V₆SrBa₂O₁₈ in C222; PBE+U; mean atomic volume 16 Å³/atom
Zn₄CdS₃Se₂ in R3m; optB88-vdW; mean atomic volume 22 Å³/atom
CoNiGeSi in P21, -2% biaxial strain in the (001) plane; PET-MAD-S 1.6 (machine-learned potential); mean atomic volume 11 Å³/atom
V3Pb in P63/mmc; LDA; DOS near EF (about ±0.2 eV) 1.413 states/eV per atom
Mg4SnGeSi2N8 in P1, +2% uniaxial strain along [001], other dimensions held; MACE-MPA-0 (machine-learned potential); strain energy Es 3.780 meV per atom; tension-positive uniaxial stress 4.834 GPa
TiZrPbSnO₆ in Imm2, ε_biax = -2.4% in the (001) plane; PET-OMAD-S (machine-learned potential); strain energy Es 7.353 meV per atom; avg. in-plane stress (+ = tension) -2.981 GPa
β-TaNO, -1.2% axial strain in the [001] direction; CHGNet 0.3.0 (machine-learned potential); lowest optical phonon frequency at Γ (imaginary shown as negative) 95.50 cm^-1
Sn₃Si in P3m1; PBE (remark: doubtful); DOS near EF (about ±0.2 eV) 0.131 states/eV per atom